{"compound": "LiBa₂CuP₂ (112̄0) surface", "space_group": "#187", "system": "6.4 Å film", "method": "HSE06", "mean nearest-neighbour (NN) spacing [angstrom]": 2.545, "vertical distance between the film's topmost and bottommost nuclei [angstrom]": 6.189, "minimum atomic pair distance r_min [angstrom]": 2.222}
{"compound": "Ga₂GeS (110) surface", "space_group": "#122", "system": "11.9 Å film", "method": "r2SCAN", "mean nearest-neighbour (NN) spacing [angstrom]": 2.401, "vertical distance between the film's topmost and bottommost nuclei [angstrom]": 10.93, "minimum atomic pair distance r_min [angstrom]": 2.349}
{"compound": "Ir₂PdSn₄ (101̄1) surface", "space_group": "#166", "system": "7.2 Å film", "method": "r2SCAN", "mean nearest-neighbour (NN) spacing [angstrom]": 2.675, "vertical distance between the film's topmost and bottommost nuclei [angstrom]": 5.569, "minimum atomic pair distance r_min [angstrom]": 2.641}
{"compound": "Rb₂NiBr₅ (100) surface", "space_group": "#107", "system": "11.1 Å film", "method": "HSE06", "mean nearest-neighbour (NN) spacing [angstrom]": 2.684, "vertical distance between the film's topmost and bottommost nuclei [angstrom]": 10.75, "minimum atomic pair distance r_min [angstrom]": 2.366}
{"compound": "CaPtSiGe₂ (100) surface", "space_group": "#107", "system": "8.7 Å film", "method": "r2SCAN", "mean nearest-neighbour (NN) spacing [angstrom]": 2.569, "vertical distance between the film's topmost and bottommost nuclei [angstrom]": 7.000, "minimum atomic pair distance r_min [angstrom]": 2.334}
{"compound": "ordered Mg₀.₅Cd₀.₂₅Zn₀.₂₅S (010) surface", "space_group": "#8", "system": "9.9 Å film", "method": "r2SCAN", "mean nearest-neighbour (NN) spacing [angstrom]": 2.370, "vertical distance between the film's topmost and bottommost nuclei [angstrom]": 8.391, "minimum atomic pair distance r_min [angstrom]": 2.245}
{"compound": "YSiO", "space_group": "R-3m", "system": "(11-20) surface, 3.8 Å film", "method": "r2SCAN", "mean nearest-neighbour (NN) spacing [angstrom]": 2.168, "vertical distance between the film's topmost and bottommost nuclei [angstrom]": 1.815, "minimum atomic pair distance r_min [angstrom]": 2.109}
{"compound": "V₂RhGa (100) surface", "space_group": "#139", "system": "8.2 Å film", "method": "r2SCAN", "mean nearest-neighbour (NN) spacing [angstrom]": 2.488, "vertical distance between the film's topmost and bottommost nuclei [angstrom]": 6.480, "minimum atomic pair distance r_min [angstrom]": 2.387}